Computed values

NiTiZr<sub>2</sub> (space group P4/mmm, tetragonal) by EAM (force field) -> bulk modulus B<sub>0</sub> 116 GPa
Sr<sub>2</sub>AsPS<sub>6</sub> (space group R3, rhombohedral) by MACE-MPA-0+D3(BJ) (machine-learned potential) -> bulk modulus B<sub>0</sub> 29 GPa